Calculated properties

PBEsol predicts that barium cuprate (space group Cmcm, No. 63) has a volume per atom of 16.1 A^3/atom.
MACE-MPA-0 (machine-learned potential) predicts that InGaAsSb (space group Pmm2, No. 25) has a lowest zone-center optical phonon frequency (negative if imaginary) of 54.95 cm-1.
r2SCAN gives WMo2VS8 (space group P-6m2, No. 187) a mean density of states in a window of roughly ±0.4 eV centred on EF of 0.080 states/eV per atom, an electron spin polarization in an energy window around EF of -33.96 % and a maximum site-projected spin moment of 0.955 μB.
PBE predicts that dihafnium sulfide (space group P63/mmc, No. 194) (-0.8% biaxial strain in the (0001) plane) has a mean density of states in a window of roughly ±0.2 eV centred on EF of 0.432 states/eV per atom, a strain energy of 1.879 meV per atom and a direction-averaged in-plane stress σip (positive for tension) of -1.851 GPa.
PBEsol predicts that Cs2NaCoF6 (space group R-3m, No. 166) (+0.5% biaxial strain in the (0001) plane) has a magnetic moment per atom of 0.40 μB per atom.
LDA gives MnZnSe2 (space group C2/m, No. 12) (-2% biaxial strain in the (001) plane) a magnetic moment per atom of 0.00 μB per atom.
optB88-vdW gives ZnPbO2 (space group P4mm) (+2% uniaxial strain along [100], other dimensions held) a strain energy of 2.350 meV per atom and a tension-positive uniaxial stress of 2.301 GPa.
LDA predicts that β-niobyl phosphate (space group Pnma, No. 62) (remark: doubtful: it includes the strain energy of another functional's geometry) has a formation enthalpy of -2.82 eV/atom.
PBE predicts that PbHfO2S (space group P4/mmm, No. 123) has a volume per atom of 17.7 A^3/atom.
optB88-vdW predicts that GaAlN2 (space group P3m1, No. 156) has a volume per atom of 11.2 A^3/atom.
PBE gives LuGaO3 (space group P63/mmc, No. 194) (-1.6% biaxial strain in the (11-20) plane) a strain perpendicular to the (11-20) plane of 1.655 %.
PET-OMat-S (machine-learned potential) predicts that W3Mo5N8 (space group Pmm2, No. 25) (Pmm2 order with 31% unlike pairs) has a formation enthalpy of -0.45 eV/atom.